r²SCAN+rVV10 gives SiMe3Cl adsorbed on Si(111), with one F on each top Si atom (molecularly adsorbed at 0.87 per nm²) (remark: an idealized termination) a minimum non-bonding separation of adsorbate Cl from surface F of 3.22 angstrom.